Calculations on a Zn atom (bonded to 4 O at 1.91 to 2.02 Å) in amorphous In-Ga-Zn oxide (In:Ga:Zn = 1:3:2) (defect-free, quenched sample 4) with r²SCAN (remark: such values missed their lab check; a learned potential made the glass) yield a ⁶⁷Zn quadrupole coupling C_Q (eQV_zz/h) of -21.7 MHz and an asymmetry η_Q of the quadrupole coupling tensor of 0.21.